DFT (r2SCAN) gives Mg2AsP7 [P1] a hole eff. mass (directional harmonic avg.) of 0.381 m0, a highest Γ-point phonon frequency of the simulation cell of 480.5 1/cm and a MgP4–MgAs4 mixing energy (P21/c endmembers as reference) of 10.63 meV/atom.
DFT (r2SCAN) predicts that Sr2Ca2Cd2As2SbP [No. 8] has a hole eff. mass (directional harmonic avg.) of 0.281 m0, a highest Γ-point phonon frequency of the simulation cell of 241.9 1/cm and a SrCaCdAsSb–SrCaCdAsP mixing energy (Cmc21 endmembers as reference) of 14.43 meV/atom.